Calculated properties

compound & space group & system & theory & remark & result \\
\hline
bixbyite In2O3 & - & nitrogen-on-oxygen substitution paired with a titanium-on-indium substitution, charge +1, spin 1/2, on the In site with 6 O at a mean 2.19 Å, about C1 symmetry, nucleus: In with 6 O at 2.11 to 2.27 Å, 4.18 Å from the atom with the most spin & HSE & this charge is never the stable one; the isotropic part lacks core polarization & smallest-magnitude principal component of the indium-115 hyperfine interaction -13.0 MHz; A(¹¹⁵In) principal value (second largest in magnitude) -15.7 MHz; largest-magnitude principal value of the ¹¹⁵In hyperfine tensor -16.0 MHz \\
zinc-blende GaAs & F-43m & Si on As's site next to Sn on Ga's site, charge 0, atom: As with 3 Ga at 2.45 to 2.47 Å and 1 Sn at 2.61 Å, 2.6 Å from the defect & PBEsol ΔSCF on r²SCAN geometries & such values missed their lab check; one k-point can split like atoms by about 0.3 eV & As 3d binding energy shift with respect to the pristine bulk 0.15 eV \\
clean (111) surface of copper & - & N atom (bonded to 2 H and C, and to Cu of the surface) of intact adsorbed (3-aminopropyl)triethoxysilane, surface coverage 0.67 nm⁻² & PBEsol ΔSCF on r²SCAN+rVV10 geometries & its lab check passed, but had no case like this & BE(N 1s) relative to the Fermi edge with single-line experimental calibration 399.70 eV \\
β-Si3N4 & P63/m & carbon-on-nitrogen substitution paired with a vacancy on the nitrogen sublattice, N sites: CN = 3 to Si, d_avg = 1.73 Å, and CN = 3 to Si, d_avg = 1.74 Å, M = 1 μB (q = +1), 0 μB (q = 0), metastable at q = +1 & HSE & one charge is never the lowest (negative U); one vibration describes it poorly; such barriers missed their lab check, and real ones can be far lower & Marcus barrier for hole capture in charge state 0 0.00 eV \\
α-cristobalite SiO2(101) surface with 4.9 single silanol groups per nm² & - & band of the Si-O stretch of O bonded to Hf and Si (mixed with the Hf-O stretch of O bonded to Hf and Si; one mode per cell) at the reacting site after the step O-HfCl(OH)2* + H2O → O-Hf(OH)3* + HCl (earlier: HfCl4 binds at O-H and loses Cl as HCl, then H2O replaces the grafted group's Cl with OH, releasing HCl (twice)), slab model with a cell area of 1.6 nm² & GGA-PBEsol & the product may have lower forms & mean length of the bonds involved in the stretch 1.619 Å \\
4H-SiC & P63mc & magnesium-on-silicon substitution paired with a carbon self-interstitial, ground-state structure at each charge state q & r²SCAN & not checked against measurements & (-1/-2) CTL above the VBM 2.08 eV; pressure coefficient of ε(-1/-2) − EV 4 meV/GPa; ∂(E_CBM − ε(-1/-2))/∂P -1 meV/GPa \\
aqueous etch step in which HF2⁻ breaks the Si-O bond of the Hf-silicate cluster SiF3-OHf(OH)3 & - & microsolvated by 3 extra waters, 1 mol/L etchant, associative route & r²SCAN-D4/SMD//B3LYP-D4 & this method missed its lab check; the change with temperature is unreliable; the metal has fewer neighbors than in many solids, so may react far more easily than its film; the metal may hold too few waters; forms with a further bridge, which can be much lower, were left out & base-10 logarithm of the per-bond Eyring rate in s⁻¹ at 80 °C and an etchant concentration of 1 mol L⁻¹ 5.1 \\
a 2-atom Mo cluster on bare InP(110) & - & lowest form found, including any reaction with the surface & rev-vdW-DF2 & the same calculation in r2SCAN+rVV10 missed its lab check; an atom lies within the surface; the lowest form lies wholly beneath the top layer; it reacts with the surface, and a lower structure may well be missing & Eb/n relative to isolated adatoms (positive = attractive) 0.44 eV; ΔE per atom relative to bulk metal 1.44 eV \\
pristine C54 TiSi2(001) & - & C atom (bonded to H and 2 C; one of 4 alike) of intact adsorbed benzotriazole, surface coverage 0.64 nm⁻² & r²SCAN ΔSCF on r²SCAN+rVV10 geometries & not checked against measurements; the thin slab distorts; the surface is metastable, as it has a lower form & core-level C 1s binding-energy shift (relative to C bonded to H and 2 C in gaseous benzotriazole, a mean over 4 such atoms, after adding the adsorbate-free surface's work function) -2.01 eV; initial-state part of the C 1s shift (relative to C bonded to H and 2 C in gaseous benzotriazole, a mean over 4 such atoms, after adding the adsorbate-free surface's work function) 0.04 eV; final-state (screening) part of the C 1s shift (relative to C bonded to H and 2 C in gaseous benzotriazole, a mean over 4 such atoms, after adding the adsorbate-free surface's work function) -2.05 eV \\
hydroxylated monoclinic HfO2(001), with 7.6 bridging OH per nm², after replacing 1.9 OH per nm² by Br & - & reaction OH(surface) + HBr(g) → Br(surface) + H2O(g), in-plane supercell area: 1.05 nm2 & HSE06//r²SCAN+rVV10 & not checked against measurements & mean differential reaction energy over the range from zero to this coverage -0.11 eV; mean ΔE_rxn from 0.9 nm⁻² up to this coverage -0.16 eV \\
Co(CO)3(NO) adsorbed on CoSi2(110) exposing both Co and Si atoms & - & - & rev-vdW-DF2 & a bond is so stretched that an adsorbate may be little more than its pieces; a ligand is bound by another atom than usual & shortest adsorbate-to-substrate Co–Si bond distance 2.25 Å; shortest bond between an Co atom of the adsorbate and an Co atom of the surface 2.55 Å; shortest adsorbate-to-substrate C–Co bond distance 1.89 Å; shortest adsorbate-to-substrate N–Si bond distance 1.80 Å; longest Co–C bond in the adsorbed species 1.99 Å; longest C–O bond in the adsorbed species 1.17 Å \\
gas-phase ion-pair formation e⁻ + MnEt(CO)4 → Mn(CO)4⁻ + C2H5⁺ + e⁻ & - & - & B2GP-PLYP-D3(BJ)//ωB97X-D3(BJ) & not checked against measurements & 0 K thermochemical threshold energy 7.77 eV \\
CaTiO3 (perovskite, 8 f.u. cell, 1 C in place of Ti) & - & stress-free, space group P1, pseudocubic axes a ≤ b ≤ c & r²SCAN+rVV10 & not checked against measurements & a 3.804 Å; unit-cell dimension b 3.817 Å; c-axis length 3.832 Å; cell volume per formula unit 55.61 Å³; mean bridging-anion bond angle between neighbouring octahedra 152.1 deg; maximum deviation from 90° of the angles between lattice vectors 1.7 deg \\
bulk GaSb (F-43m) in which 1.56% of the gallium sites are occupied by tin (impurity density 2.7×10²⁰ cm⁻³) & - & periodically repeated neutral impurity, at the pure host's r2SCAN+rVV10 lattice constants, SOC not included & r²SCAN & not checked against measurements & energy separation of the L valley from the lowest conduction band minimum in the undoped crystal 0.194 eV; shift of the L-point conduction band valley relative to EC after doping -0.001 eV; undoped-host conduction valley offset from the CBM at 0.81 along Γ→X 0.558 eV; energy shift upon doping of the conduction valley at 0.81 of the Γ–X distance, measured from the band edge -0.014 eV \\
bare rutile TiO2(110) & - & ordered monolayer of the sulfonic acid C10H5F17O3S (R-SO3H → RSO3* + H*, R = 1H,1H,2H,2H-perfluorodecyl, H* on a surface anion), Γ = 2.09 molecules nm⁻², 2/cell & BEEF-vdW on rev-vdW-DF2 geometries & not checked against measurements; sensitive to the slab's thickness & reaction energy per molecule relative to the uncoated surface and gas-phase molecules (negative = favorable) -2.46 eV \\
amorphous Ga-Zn oxide (Ga:Zn = 1:1) & - & O atom (of a hydroxyl; neighbours Ga at 1.89 Å (which has 4 O), Ga at 2.15 Å (5 O); H at 0.999 Å; 1.0 Å from the defect) at interstitial H (charge +1; as a hydroxyl; nearest metals Ga at 2.4 Å, Zn at 2.6 Å, Zn at 2.6 Å, Ga at 2.6 Å and Zn at 2.7 Å) & r²SCAN & not checked against measurements; a learned potential made the glass; without the cell's charged background, about 0.2 eV higher per unit of positive charge; with the core hole its sign may differ & O 1s XPS binding energy shift (initial-state approximation) referenced to the mean of all O sites in the defect-free film 0.71 eV; O 1s BE shift (initial state only, same atom, defective minus pristine) 1.40 eV \\